r2SCAN+rVV10 run on amorphous Sn55Si28In17 oxide (remark: a learned potential made the glass; this method failed its lab check; its conductivities tend to be low) finished: Allen-Feldman thermal conductivity at 100 K = 0.378 W/m·K, Allen-Feldman thermal conductivity at 150 K = 0.495 W/m·K, Allen-Feldman thermal conductivity at 200 K = 0.573 W/m·K, Allen-Feldman thermal conductivity at 250 K = 0.628 W/m·K, Allen-Feldman thermal conductivity at 400 K = 0.715 W/m·K, Allen-Feldman thermal conductivity at 500 K = 0.743 W/m·K
r2SCAN+rVV10 run on amorphous Sn0.7Ge0.3O2 (remark: a learned potential made the glass; this method failed its lab check; its conductivities tend to be low) finished: Allen-Feldman thermal conductivity at 100 K = 0.393 W/m·K, Allen-Feldman thermal conductivity at 150 K = 0.519 W/m·K, Allen-Feldman thermal conductivity at 200 K = 0.605 W/m·K, Allen-Feldman thermal conductivity at 250 K = 0.665 W/m·K, Allen-Feldman thermal conductivity at 400 K = 0.761 W/m·K, Allen-Feldman thermal conductivity at 500 K = 0.791 W/m·K
r2SCAN+rVV10 run on amorphous La0.5Pb0.5O1.25 (remark: a learned potential made the glass; the cells have voids; this method failed its lab check; its conductivities tend to be low) finished: Allen-Feldman thermal conductivity at 600 K = 0.505 W/m·K
r2SCAN+rVV10 run on amorphous HfLaOxNy (Hf:La = 57:43, O:N = 61:39) (remark: a learned potential made the glass; this method failed its lab check; its conductivities tend to be low) finished: Allen-Feldman thermal conductivity at 100 K = 0.407 W/m·K, Allen-Feldman thermal conductivity at 150 K = 0.534 W/m·K, Allen-Feldman thermal conductivity at 200 K = 0.626 W/m·K, Allen-Feldman thermal conductivity at 250 K = 0.691 W/m·K, Allen-Feldman thermal conductivity at 400 K = 0.792 W/m·K, Allen-Feldman thermal conductivity at 500 K = 0.821 W/m·K
r2SCAN+rVV10 run on amorphous Si87Al13 oxynitride with 43% N (remark: a learned potential made the glass; this method failed its lab check; its conductivities tend to be low) finished: Allen-Feldman thermal conductivity at 100 K = 0.441 W/m·K, Allen-Feldman thermal conductivity at 150 K = 0.680 W/m·K, Allen-Feldman thermal conductivity at 200 K = 0.860 W/m·K, Allen-Feldman thermal conductivity at 250 K = 0.994 W/m·K, Allen-Feldman thermal conductivity at 400 K = 1.24 W/m·K, Allen-Feldman thermal conductivity at 500 K = 1.32 W/m·K
r2SCAN+rVV10 run on amorphous Ta0.62Zr0.27Si0.06Ba0.05O2.26 (remark: a learned potential made the glass; this method failed its lab check; its conductivities tend to be low) finished: Allen-Feldman thermal conductivity at 600 K = 0.803 W/m·K
r2SCAN+rVV10 run on amorphous HfLaAlOxNy (Hf:La:Al = 50:39:11, O:N = 87:13) (remark: a learned potential made the glass; this method failed its lab check; its conductivities tend to be low) finished: Allen-Feldman thermal conductivity at 600 K = 0.865 W/m·K
r2SCAN+rVV10 run on amorphous Si0.13Sb0.32Te0.55 (remark: a learned potential made the glass; this method failed its lab check; its conductivities tend to be low) finished: Allen-Feldman thermal conductivity at 600 K = 0.133 W/m·K
r2SCAN+rVV10 run on amorphous Zr0.9Ti0.1O2 (remark: a learned potential made the glass; this method failed its lab check; its conductivities tend to be low) finished: Allen-Feldman thermal conductivity at 600 K = 1.26 W/m·K
r2SCAN+rVV10 run on amorphous Hf0.33Al0.3Y0.24Ta0.13O1.795 (remark: a learned potential made the glass; this method failed its lab check; its conductivities tend to be low) finished: Allen-Feldman thermal conductivity at 600 K = 1.01 W/m·K
r2SCAN+rVV10 run on amorphous SiAlZrOxNy (Si:Al:Zr = 65:21:14, O:N = 49:51) (remark: a learned potential made the glass; this method failed its lab check; its conductivities tend to be low) finished: Allen-Feldman thermal conductivity at 100 K = 0.435 W/m·K, Allen-Feldman thermal conductivity at 150 K = 0.666 W/m·K, Allen-Feldman thermal conductivity at 200 K = 0.840 W/m·K, Allen-Feldman thermal conductivity at 250 K = 0.970 W/m·K, Allen-Feldman thermal conductivity at 400 K = 1.20 W/m·K, Allen-Feldman thermal conductivity at 500 K = 1.28 W/m·K
r2SCAN+rVV10 run on amorphous Al43Si38Zr10B9 oxynitride with 16% N (remark: a learned potential made the glass; this method failed its lab check; its conductivities tend to be low) finished: Allen-Feldman thermal conductivity at 600 K = 1.24 W/m·K